First-principles data

| Crystal | Space group | Method | Result |
|---|---|---|---|
| Cs2NaHoCl6 | Fm-3m | r2SCAN+rVV10 shifted to the HSE06 gap | onset of direct absorption at 10 per μm 6.99 eV; direct absorption at 589 nm 0.00 per μm; efficiency of an ideal solar cell 0.5 μm thick by direct absorption 0.0 % |
| lithium dysprosium zirconium sulfide (LiDyZrS4) | Imma, orthorhombic | DFT-r2SCAN | mean Bader basin volume (Li) 4.0 Å³; mean Bader basin volume (Dy) 15.4 Å³; mean Bader basin volume (Zr) 12.5 Å³; mean Bader basin volume (S) 32.5 Å³ |
| Rb3KIn2Br6 | C2/m | r2SCAN+rVV10 | nearest neighbours (K–Br) 3.27 Å; nearest neighbours (In–Br) 3.29 Å; nearest neighbours (Rb–Br) 3.38 Å |
| Pd5InBi2 | I4/mmm | DFT-r2SCAN | plasma frequency 4.85 eV; rms Fermi velocity 7.22 ×10⁵ m/s; resistivity times mean free path 15.9 ×10⁻¹⁶ Ω m²; lowest plasma frequency 4.75 eV; highest plasma frequency 5.03 eV; resistivity times mean free path along best axis 14.2 ×10⁻¹⁶ Ω m² |
| hafnium manganese silicide (HfMnSi) | P-62m, hexagonal | DFT-r2SCAN | states at the Fermi level 0.35 per eV per atom |
| cesium thallium manganese bromide (Cs4TlMn3Br12) | Im-3m, cubic | r2SCAN+U+rVV10 | energy above hull 36 meV/atom; density 4.71 g/cm³; formation energy with spin-orbit coupling -1.512 eV/atom |
| scandium nickel arsenide (ScNiAs) | P63mc, hexagonal | DFT-r2SCAN | resistivity times mean free path along worst axis 160 ×10⁻¹⁶ Ω m² |
| Y4MgRh5 | P4/mmm | DFT-r2SCAN | electrons per atom (filled shells, Y 4d) 2.0; band centre from the Fermi level (filled shells, Y 4d) -2.47 eV; electrons per atom (filled shells, Rh 4d) 8.5; band centre from the Fermi level (filled shells, Rh 4d) -2.32 eV |
| rubidium plutonium zirconium telluride (Rb2Pu2ZrTe6) | C2/m, monoclinic | r2SCAN+rVV10 | hole mass (along a) 0.27 m_e; hole mass (along b) 0.71 m_e; hole mass (normal to the ab plane) 12 m_e |
| intermetallic HfZr6Ti2 | P6/mmm, hexagonal | DFT-r2SCAN | interband ε2 (0.5 eV) 52; interband ε2 (0.75 eV) 42; interband ε2 (1 eV) 43; interband ε2 (1.25 eV) 34; interband ε2 (1.5 eV) 29; interband ε2 (2 eV) 26 |
| iridium palladium germanide (IrPdGe2) | Pmc21, orthorhombic | DFT-r2SCAN | colour CIELAB (L*) 77; colour CIELAB (a*) -2; colour CIELAB (b*) 1; colour CIELAB (C*) 2 |
| La3Ni4Cu2 | C2/m | DFT-r2SCAN | mean interband ε2 from 800 to 2500 nm 41 |